{"compound": "H–Si(100)-2×1 (two H per dimer, one on each Si)", "system": "ordered monolayer of the alkene C8H7F9 (Si-H* + R-CH=CH2 → Si-CH2CH2R*, R = 1H,1H,2H,2H-perfluorohexyl), 3.38 × 10¹⁴ molecules/cm², 2 per cell", "method": "rev-vdW-DF2", "remark": "this kind of calculation missed its lab check; such changes were mostly too negative", "change in work function on coating (the step in the vacuum level, with no band bending) [eV]": 0.58}